DFT results

Crystal & Symmetry & Case & Method & Result \\
\hline
Pd8As2P & C2/m & - & GGA-PBEsol & K$_{0}$ 173 GPa \\
M-YTaO4 & C2/c & Ru substituting for Ta, 1 in 4 & r2SCAN meta-GGA & M$_{tot}$ per cell 3 Bohr magnetons \\
tetragonal Pd1 Ta5 W4 & P4/mmm & - & GGA-PBEsol & DOS within ~0.2 eV of E$_{F}$ 0.796 states/eV per atom; modulus of rigidity (Hill average) 75.07 GPa; polycrystalline Young's modulus (Hill) 204.9 GPa; c$_{11}$ 368.6 GPa; c$_{12}$ 210.7 GPa; c$_{13}$ 185.5 GPa \\
orthorhombic Li1 O3 & Imm2 & - & TASK & DOS within ~0.2 eV of E$_{F}$ 0.192 states/eV per atom; mean Fermi velocity ⟨v$_{F}$⟩ 3.469 10⁵ m/s \\
triclinic Ag2 Cd4 Cl1 S7 Tl2 & P1 & middle pair & GGA-PBEsol & binding energy E$_{b}$ of the defect pair (negative for attraction) -0.884 eV \\
Al2BP3 & Cm & Cd substituting for Al (site 1 of 4), 1 in 24 & GGA-PBEsol & computed largest spacing between adjacent energy levels near the Fermi level 0.581 eV; computed occupied-unoccupied gap 0.000 eV \\
monoclinic C2 O6 Rb1 Sm1(001) slab & C2/c & d$_{slab}$ = 13.3 Å & GGA-PBEsol & DOS within ~0.2 eV of E$_{F}$ 0.728 states/eV per atom; DOS spin polarization near E$_{F}$ 100 %; largest atomic spin magnetic moment 5.018 Bohr magnetons \\
hexagonal Ag1 Al3 Ge2 Y3 & P$\bar{6}$2m & - & BEEF-vdW & DOS within ~0.2 eV of E$_{F}$ 0.443 states/eV per atom \\
Nb5Ru & C2/m & Ta substituting for Nb (site 1 of 3), 1 in 20 & SG4 & DOS within ~0.4 eV of E$_{F}$ 0.819 states/eV per atom \\
tetragonal Nb1 Pd1(101) slab & P4/mmm & d$_{slab}$ = 6.9 Å & SCAN+rVV10 & γ$_{surf}$ 2.4 J m-2 \\
tetragonal Au1 Ni1 Ti2(110) slab & P4mm & d$_{slab}$ = 4.5 Å & r2SCAN meta-GGA & work function Φ 4.2 eV \\
monoclinic Cl1 Cs2 H1 O1 & P2$_{1}$/m & - & revTPSS & electron effective mass 0.42 mₑ \\
Bi2Se2ICl & Pmn21 & - & MACE-MPA-0 (machine-learned potential) & heat of formation -0.6 eV/atom \\
Sc3Hf2NbN6 & C2/m & (010) surface, 4.7 Å film & HSE06 hybrid DFT & DOS within ~0.2 eV of E$_{F}$ 0.449 states/eV per atom \\
TiMo3S2Se6 & Cm & - & DFT-LDA & DOS within ~0.4 eV of E$_{F}$ 0.349 states/eV per atom \\
tetragonal Nb1 Pd8(100) slab & I4/mmm & d$_{slab}$ = 8.2 Å & SevenNet-l3i5 (machine-learned potential) & γ$_{surf}$ 1.5 J m-2 \\